Computed values

Calculations on the Sn-N pair (Sn(Si)–N(i)) in Si (charge -1, Cs symmetry, local vibrational mode: the 3rd highest of 3, mostly of atoms other than the defect's N) with PBEsol at r2SCAN's lattice yield an ω_harm (64-site cell, 1 k-point) of 540 cm⁻¹.
Calculations on the F-F pair (F(O)–F(O)) in quartz (SiO2) in P3221 (charge 0, C1 symmetry, local vibrational mode: the only one, mainly a stretch of Si-F, in a phonon gap) with r²SCAN (remark: its lab check passed, but had no case like this; the structure may be metastable in r2SCAN) yield a harmonic vibrational wavenumber of 948 cm⁻¹ and a wavenumber ν̃ in the harmonic approximation (Si-30 replacing one Si-28 atom 1.57 Å away from the defect's F) of 936 cm⁻¹.